DFT results

Compound	Symmetry	Method	Result
K3TlTh2S6	#12	r²SCAN+rVV10 shifted to the HSE06 gap	n at 589 nm along the indicatrix axis 33° from the crystallographic c axis 2.25; refractive index n along [010] at λ = 589 nm 2.42; real part of the refractive index at 589 nm with the electric field 46° off the a axis 2.51
C21H44LiN3Si2	#1	r²SCAN+rVV10 shifted to the HSE06 gap	real part of the refractive index at 589 nm with the electric field 53° off the a axis 1.61; n at 589 nm along the indicatrix axis 11° from the crystallographic c axis 1.61; refractive index n at 35° from [010] (λ = 589 nm) 1.62
rhombohedral ErOF	-	r²SCAN shifted to the HSE06 gap	refractive index for 589 nm light polarised normal to the c axis 1.79; RI at 589 nm (along c) 1.77
Cr(OH)F	#19	r²SCAN+U shifted to the HSE06 gap	n (E ∥ a, λ = 589 nm) 1.74; refractive index n along [010] at λ = 589 nm 1.74; RI at 589 nm (along c) 1.72
LaTa3O9	Pnma	r²SCAN shifted to the HSE06 gap	n (E ∥ a, λ = 589 nm) 2.20; refractive index n along [010] at λ = 589 nm 2.30; RI at 589 nm (along c) 2.19
Cs2RbInAs2	#72	r²SCAN+rVV10 shifted to the HSE06 gap	n (E ∥ a, λ = 589 nm) 3.09; refractive index n along [010] at λ = 589 nm 3.02; RI at 589 nm (along c) 3.25
C10H8Cu2N8	#14	r²SCAN+rVV10 shifted to the HSE06 gap	refractive index approximately perpendicular to (001) at a wavelength of 589 nm 2.11; refractive index n along [010] at λ = 589 nm 2.48; real part of the refractive index at 589 nm with the electric field 9° off the a axis 3.01
Mn3Cr(PO4)6	#146	r²SCAN+U shifted to the HSE06 gap	refractive index for 589 nm light polarised normal to the c axis 1.40; RI at 589 nm (along c) 1.49
RbNa2CuS2	#139	r²SCAN+rVV10 shifted to the HSE06 gap	refractive index for 589 nm light polarised normal to the c axis 1.87; RI at 589 nm (along c) 2.04
ordered Mg0.5Cd0.5S	#160	r²SCAN shifted to the HSE06 gap	refractive index for 589 nm light polarised normal to the c axis 2.21; RI at 589 nm (along c) 2.22
orthorhombic TcF6	-	r²SCAN+rVV10 shifted to the HSE06 gap	n (E ∥ a, λ = 589 nm) 1.89; refractive index n along [010] at λ = 589 nm 1.74; RI at 589 nm (along c) 1.65
BaCdS2	#62	r²SCAN+rVV10 shifted to the HSE06 gap	n (E ∥ a, λ = 589 nm) 2.49; refractive index n along [010] at λ = 589 nm 2.46; RI at 589 nm (along c) 2.48
ordered AgTe0.5Se0.5S	#36	r²SCAN+rVV10 shifted to the HSE06 gap	n (E ∥ a, λ = 589 nm) 3.63; refractive index n along [010] at λ = 589 nm 3.06; RI at 589 nm (along c) 3.29
WO(Se2O5)(SeO3)	#9	r²SCAN+rVV10 shifted to the HSE06 gap	real part of the refractive index at 589 nm with the electric field 11° off the a axis 2.08; refractive index n along [010] at λ = 589 nm 2.08; n at 589 nm along the indicatrix axis 37° from the crystallographic c axis 2.25
RbIn3Br4	#65	r²SCAN+rVV10 shifted to the HSE06 gap	n (E ∥ a, λ = 589 nm) 2.49; refractive index n along [010] at λ = 589 nm 2.42; RI at 589 nm (along c) 2.49
ordered GeSe0.75S0.25	#2	r²SCAN+rVV10 shifted to the HSE06 gap	refractive index n at 34° from [010] (λ = 589 nm) 4.34; real part of the refractive index at 589 nm with the electric field 43° off the a axis 4.31; n at 589 nm along the indicatrix axis 23° from the crystallographic c axis 4.59